{"compound": "low-density amorphous InGaZnO₄ (5.24 g/cm³)", "system": "In atom (bonded to 6 O at 2.09 to 2.63 Å), melt-quench model no. 4, without defects", "method": "r2SCAN with semicore states", "remark": "such values missed their lab check, which had only other elements; a learned potential made the glass", "quadrupole coupling C_Q of ¹¹⁵In [MHz]": -130}